Within r2SCAN, ramsdellite TiO2 in Pnma (-1.2% biaxial strain in the (100) plane) is found to have a lowest optical phonon frequency at Γ (imaginary shown as negative) of 55.26 cm-1, an average ε$_{∞}$ of 5.745 and a mean long-wavelength refractive index of 2.397. Experimentally, unstrained TiO2 (orthorhombic) has a refractive index of 2.586 (293 K). Experimentally, unstrained TiO2 (rutile, P42/mnm) has an electronic permittivity of 7.33 (low temperature).
hexagonal CsPbCO$_{3}$F in P-6m2 (+1.5% biaxial (0001) strain at constant perpendicular cell length) was studied in PET-OMat-S (machine-learned potential), where its lowest optical phonon frequency at Γ (imaginary shown as negative) equals -64.70 cm-1.